- interstitial hydrogen near the interface between HfO2 and Si(001), 7.9 Å into the Si from interface 2, the lower (001) face of Si against HfO2, bonded to 2 Si at charge +1, bonded to 1 Si at charge -1: hybrid DFT (HSE06) (remark: one site in one model; its depth differs with its charge; this method missed its lab check) transition level above valence band of Si (+1/-1) 0.79 eV, transition level below conduction band of Si (+1/-1) 0.34 eV, transition level above valence band of amorphous HfO2 (+1/-1) 3.57 eV, transition level below conduction band of amorphous HfO2 (+1/-1) 1.99 eV
- a Si vacancy with added 2 H near the interface of HfO2/SiO2 on Si(001), 3.0 Å into the Si from interface 1, the upper (001) face of Si against SiO2: DFT (r2SCAN) (remark: one site in one model; one charge is only metastable; the same calculation in HSE06 missed its lab check) transition level above valence band of Si (+1/0) -0.19 eV, transition level above valence band of Si (-1/-2) 1.01 eV
- near-interface Si vacancy in Si3N4/Si(111), 0.7 Å into the Si from interface 1, at a site bonded to 1 N + 3 Si: TASK (remark: one site in one model; a metastable level in HSE06; a nearby site is lower; a lower state of another sort isn't counted; the defect moves or rebonds away from this site; includes a wider rearrangement of the stack; the same calculation in HSE06 missed its lab check) transition level above valence band of Si (+2/0) 0.03 eV
- interstitial oxygen near the interface between Si4O5N2 and Si(001), 0.1 Å into the amorphous Si4O5N2 from interface 1, bonded to 2 Si at charge 0, bonded to 2 Si at charge -2: hybrid DFT (HSE06) (remark: one site in one model; a metastable level; its rebonding leaves an atom further out short of a bond; this method missed its lab check) transition level above valence band of Si (-1/-2) 0.69 eV, transition level below conduction band of Si (-1/-2) 0.44 eV, transition level above valence band of amorphous Si4O5N2 (-1/-2) 3.17 eV, transition level below conduction band of amorphous Si4O5N2 (-1/-2) 2.83 eV
- interface between SiO2 and Si(001) in model 3, Si dangling bond (backed by three Si, a centre of the Pb family) with added S near the interface, 0.9 Å into the Si from interface 1: DFT (r2SCAN) (remark: one site in one model; one charge is only metastable; a lower structure may be missing; the passivant also bonds to other atoms; its rebonding leaves an atom further out short of a bond; the same calculation in HSE06 missed its lab check) transition level above valence band of Si (0/-1) 0.89 eV
- nitrogen vacancy with added oxygen near the interface between Si2N2O and (001) silicon, 0.2 Å into the Si from interface 1: hybrid DFT (HSE06) (remark: one site in one model; includes a wider rearrangement of the stack; this method missed its lab check) transition level above valence band of Si (0/-1) 1.13 eV
- interstitial O near the interface of Hf0.5Zr0.5O2/SiO2 on Si(001), 0.1 Å into the amorphous Hf0.5Zr0.5O2 from interface 2, the first interface of SiO2 with Hf0.5Zr0.5O2, bonded to 1 Si + 2 Zr at charge 0, bonded to 1 Si + 2 Zr at charge -2: hybrid DFT (HSE06) (remark: one site in one model; one charge is only metastable; the defect moves or rebonds away from this site; its depth differs with its charge; this method missed its lab check) transition level above valence band of Si (0/-2) -1.54 eV, transition level below conduction band of Si (0/-2) 2.67 eV, transition level above valence band of amorphous SiO2 (0/-2) 1.93 eV, transition level below conduction band of amorphous SiO2 (0/-2) 5.54 eV, transition level above valence band of amorphous Hf0.5Zr0.5O2 (0/-2) 1.56 eV, transition level below conduction band of amorphous Hf0.5Zr0.5O2 (0/-2) 3.75 eV
- a Si vacancy near the interface of Al2O3 on Si(001), 1.8 Å into the Si from interface 2, the lower (001) face of Si against Al2O3, at a site bonded to 4 Si: hybrid DFT (HSE06) (remark: one site in one model; a nearby site is lower; a lower state of another sort isn't counted; the defect moves or rebonds away from this site; includes a wider rearrangement of the stack; the carrier is trapped on other atoms nearby; this method missed its lab check) transition level above valence band of Si (0/-1) 1.11 eV, transition level below conduction band of Si (0/-1) 0.02 eV, transition level above valence band of amorphous Al2O3 (0/-1) 4.53 eV, transition level below conduction band of amorphous Al2O3 (0/-1) 0.91 eV